{"formula": "hexagonal-diamond Ge", "sg": "P63/mmc", "case": "-1.2% biaxial strain in the (0001) plane", "xc": "LDA", "elastic strain energy [meV atom⁻¹]": 3.705, "direction-averaged in-plane stress σip (positive for tension) [GPa]": -2.330}
{"formula": "LaBiAl2O6", "sg": "R32", "case": "+2% biaxial strain in the (0001) plane", "xc": "r2SCAN+D3(BJ)-ATM", "elastic strain energy [meV atom⁻¹]": 12.04, "direction-averaged in-plane stress σip (positive for tension) [GPa]": 8.685}